[PBEsol] CsAu2PSe4 (I222), 1.5 GPa (remark: doubtful): average electronic part of the relative permittivity = 7.753, orientationally averaged refractive index in the long-wavelength limit = 2.784
[LDA] MgLa2Al (P4/mmm): formation enthalpy = -0.2 eV per atom
[r2SCAN+rVV10] RbCd4P2Sb (R-3m): average volume per atom = 27 Å³/atom
[PBEsol] CuSn2Sb (R3m): average volume per atom = 24 Å³/atom
[PBEsol+D4] NaBrCl2 (P63/mmc): average electronic part of the relative permittivity = 3.302, orientationally averaged refractive index in the long-wavelength limit = 1.817, linear birefringence (e-ray index minus o-ray index) = 0.795
[SevenNet-0+D3(BJ) (machine-learned potential)] Rb2LiTlI4 (P2/m): formation enthalpy = -1.4 eV per atom
[PBEsol] Ga3Al5As4P4 (R3m): compression modulus = 78 GPa
[MS-B86bl] InGaPAs (R3m), -1.5% equibiaxial strain in (0001): average volume per atom = 24 Å³/atom
[HISS] TiRuSi (I4mm): theoretical band gap Eg = 0.0 eV
[r2SCAN] CdZn2Ga (P4/mmm), constrained to the AuZn2Ga lattice: c-axis resistivity scaling figure of merit (ρ0λ) = 20.61 10⁻¹⁶ Ω m²
[PBEsol] KAsF4 (C2), -0.75% equibiaxial strain in (001) (remark: without LO-TO splitting): maximum zone-center phonon frequency (no LO-TO splitting) = 586 cm^-1
[r2SCAN] HfZrS2Te2 (P-3m1), +0.5% biaxial strain in the (0001) plane: theoretical band gap Eg = 0.0 eV
[r2SCAN] infinite-layer SrCuO2 (P4/mmm), +2.4% uniaxial strain along [110]: λep = 0.168, conduction-electron mean free path at 300 K = 16.61 nm
[TPSS] NbV3W2 (P3m1): D(E) averaged from about 0.4 eV below to about 0.4 eV above EF = 1.151 states/eV per atom
[HSE06] Si2ZrTiO8 (Imm2): theoretical direct gap Eg,dir = 3.692 eV
[HSE06] AgMn2InTe4 (I-42m) (remark: without LO-TO splitting): maximum zone-center phonon frequency (no LO-TO splitting) = 184 cm^-1